{"compound": "Bi2SiO5", "space_group": "Cmc21", "system": "(310) surface", "method": "r²SCAN+rVV10", "E_vac − E_VBM [eV]": 6.13}
{"compound": "SrIr2O6", "space_group": "P-31m", "system": "(10-11) surface", "method": "r²SCAN", "E_vac − E_VBM [eV]": 5.30}
{"compound": "Ag4 O4 S1 Se1", "space_group": "No. 198", "system": "(100) surface plane", "method": "r²SCAN", "E_vac − E_VBM [eV]": 6.26}
{"compound": "K2ZnTe2", "space_group": "Ibam", "system": "(010) surface", "method": "r²SCAN+rVV10", "E_vac − E_VBM [eV]": 4.10}